DFT results

Calculations on Au2NiCo3Mn2N (space group Fmm2) with HSEsol yield a calculated band gap of 0.00 eV. Calculations on AgNiRhRu (space group Cmm2) with LDA yield a calculated band gap of 0.00 eV. Calculations on Cs6OTe2 (space group P-3m1) (at 0.5 GPa) with DD-r2SCANH yield a calculated band gap of 3.39 eV. With LDA, we obtain for Pb3ZrTi2O9 (space group P4/mmm) a calculated band gap of 1.55 eV. Calculations on SnGa4O7 (space group Pc) with HSE06 yield a calculated band gap of 3.45 eV. Calculations on L12 GaFe3 (space group Pm-3m) (-1.5% uniaxial strain along [111]) with PBEsol yield a calculated band gap of 0.00 eV. Calculations on Ge4SO7 (space group R3) with PBEsol (remark: doubtful: two programs disagree under PBEsol) yield a calculated band gap of 0.51 eV. Calculations on Cu2ZnGaTe4 (space group I-4) (-0.5% uniaxial strain along [100]) with HSEsol yield a calculated band gap of 0.00 eV.